PBEsol run on TiAuAl, (11-20)-oriented slab, ca. 11 Å thick, outermost aluminum exchanged for tin finished: magnetic moment per atom = 0.08 μ_B/atom
PBEsol run on TiCoP (space group Pnma), (001) surface, 10.2 Å thick finished: surface energy γ = 3.00 J m⁻²
PET-OMat-S (machine-learned potential) run on SrLaPt2P2 (space group P-3m1), neutral antisite Sr on the La sublattice (SrLa), vs. pure elements, 24 atoms/cell finished: energy of formation = 1.07 eV
PET-OMAD-S (machine-learned potential) run on Zr2CuAg3Si4 (space group C222) finished: cell volume per atom = 16.0 Å³ per atom